We ran derived from the RPA on the spins' coupling (on r2SCAN+U's orbitals) on Na$_3$MoO$_4$ in Pmn2$_1$, No. 31 (remark: too small to rank the orders) and found that its ΔE$_{RPA}$ = E(FM) − E(lowest antiparallel order) is 0.6 meV per magnetic atom.

We ran r2SCAN on BiTiRuO$_6$ in P312, No. 149 and found that its ΔE$_f$ is -1.91 eV/atom.

When Mg6Se5S in C2/m is calculated with r2SCAN+rVV10, the shear modulus μ is 49 GPa and the Young's modulus is 120 GPa.

We ran r2SCAN on Y$_3$CuO in Cmcm, No. 63 (spin polarisation off) and found that its ρ is 5.64 g/cm3, its cohesive energy E$_c$ is 5.17 eV/atom and its DOS(E$_F$) is 0.795 per eV per atom.

When the (111) surface of Th2NiC in Cmcm (no spin) is calculated with r2SCAN, the surface energy γ is 1.07 J m⁻².

We ran r2SCAN on the (11$\bar{2}$0) facet of barium hexafluorosilicate in R$\bar{3}$m, No. 166 and found that its ionization potential is 9.11 eV.

When the (312) facet of CaAg$_9$Al$_2$ in I4$_1$/amd, No. 141 is calculated with r2SCAN, the surface energy γ is 0.96 J m⁻².

We ran HSE06 on LaBiF$_6$ in Amm2, No. 38 and found that its theoretical minimum direct energy gap is 6.74 eV.